Simulation summary

When the reaction [C3H9OSi]* + Hf(NMe2)4 → NMe2* + [C3H9OSi]Hf(NMe2)3* (Hf(NMe2)4 = tetrakis(dimethylamido)hafnium) at a full inhibitor layer of methoxytrimethylsilane (bound by SiMe3(OMe) → SiC4H11O* + ½ H2; 2.5 per nm²), less one molecule per cell, on clean Ru(0001) surface (supercell area 1.57 nm², p_gas = 10 Pa) is calculated with transition-state theory on optB88-vdW//r²SCAN+rVV10 (remark: not checked against measurements; from a constrained structure, not a true saddle; the product can fall back, so it assumes a further step that takes 1 s; with estimated vibrations), the log10 of the net rate per site in s⁻¹, ignoring competing reactions (150 °C) is -9.8, the log10 of the net rate per site in s⁻¹, ignoring competing reactions (250 °C) is -11.8 and the log10 of the net rate per site in s⁻¹, ignoring competing reactions (350 °C) is -13.1.
We ran PBEsol on As on an interfacial Si site (coincidence interface, Si-terminated CoSi₂(111) / Ta-terminated WC-type TaN(0001)) (0.86 nm² of interface per solute atom, surface cell ratio 7:12, relative rotation 10.9°, residual TaN strain -2.2% / -2.2%) (remark: the same calculation in r2SCAN missed its lab check; an idealized interface, with no sites tried inside the TaN; the conductor would break within itself first) and found that its Rice-Wang change in the work of separation per solute atom (negative if embrittling) (solute on the CoSi2 fracture surface) is -0.96 eV.
When gaseous [W(OEt)5]2 is calculated with ωB97M(2)//PBE0-D3(BJ) (remark: a ground state's spin is unsure), the energy of the singlet relative to the triplet is -33.2 kJ/mol.
We ran harmonic free energies on r²SCAN+rVV10//rev-vdW-DF2 on the NH₃ adlayer on the Si-terminated TiSi(210) surface (b < c < a) (lateral cell area: 0.97 nm²) (remark: not checked against measurements; rough, and ignores reactions) and found that its equilibrium coverage (200 °C, under 10 Pa of NH3) is 2.1 per nm², its equilibrium coverage (300 °C, under 10 Pa of NH3) is 0.0 per nm² and its equilibrium coverage (400 °C, under 10 Pa of NH3) is 0.0 per nm².